Q: What does rSCAN give for SiSSe (space group P3m1)?
A: The calculated band gap Eg is 0.90 eV.

Task: estimate the HSE06@PBE result for orthorhombic ordered Si0.5Ge0.5 (space group Ama2) (+2% uniaxial strain along [010]).
Answer: calculated band gap Eg 0.89 eV
In the lab, Si0.5Ge0.5 (alloy, amorphous) shows an optical gap of 1.43 eV (film, hydrogenated a-Si,Ge:H, about 50 at.% Ge, magnetron sputtered, Tauc plot).